Ti3TaAl4 (C2) by DFT-PBEsol -> volume 16.0 Å³ per atom